First-principles data

[LDA] TiN on nitride planes Al·Al·Al·Al·Al·Al·Al·Al·Ga·Ga·Ga on GaN at −1% strain, In in channel plane 2 (remark: planes in order from the GaN): sheet density = 14.0 10¹²/cm², mean energy barrier height = 1.99 eV, smallest out-of-plane buckling of a nitride atomic layer = 0.56 Å, depth of the two-dimensional electron gas = 3.50 Å, sub-band separation = 0.929 eV